Computed values

Q: What does PBEsol give for a free-standing 2D crystal of stannic sulfide?
A: The ionization potential is 6.83 eV.

Q: What does PBEsol give for a free-standing 2D crystal of W3S4Se2 (in-plane εxx = εyy = +4.5%) (remark: doubtful)?
A: The ionization potential is 5.13 eV.

Task: estimate the PBEsol result for a sheet of Cs2O.
Answer: ionization potential 1.93 eV

Task: estimate the LDA result for a free-standing 2D crystal of ZrSSe.
Answer: ionization potential 5.97 eV

Task: estimate the SCAN result for a free-standing 2D crystal of arsenious sulfide (uniaxial strain εyy = -1%, y in-plane and ⊥ shortest lattice vector).
Answer: ionization potential 6.00 eV

Q: What does r²SCAN+rVV10 give for a sheet of ZrS2 (+1% uniaxial strain along a shortest lattice vector)?
A: The ionization potential is 6.81 eV.

Q: What does PBE0@PBE give for a free-standing 2D crystal of SnSb2Te4 (uniaxial strain εyy = +3%, y in-plane and ⊥ shortest lattice vector)?
A: The ionization potential is 5.23 eV.

Q: What does PBE give for a sheet of YInTe2Cl2 (+2.4% biaxial strain in its plane) (remark: doubtful)?
A: The ionization potential is 5.86 eV.

Task: estimate the PBE result for a sheet of Ga6Te3Se2S (remark: doubtful).
Answer: ionization potential 5.53 eV

Task: estimate the HSE06 result for a free-standing 2D crystal of moly disulfide (same cell size and shape as MoSe2).
Answer: ionization potential 6.15 eV

Task: estimate the LDA result for a free-standing 2D crystal of CrMoO6 (in-plane εxx = εyy = -0.5%) (remark: doubtful).
Answer: ionization potential 8.72 eV

Task: estimate the r²SCAN result for a free-standing 2D crystal of indium(II) sulfide (+1.5% in-plane uniaxial strain perpendicular to the shortest lattice vector, other dimensions fixed).
Answer: ionization potential 6.57 eV